{"compound": "CsThOs4P4", "space_group": "P4/mmm", "system": "(001) surface, another cut", "method": "PBE", "γ_surf [J/m²]": 0.44}
{"compound": "CrB-type vanadium monoboride", "system": "(130) slab", "method": "PBE", "γ_surf [J/m²]": 3.85}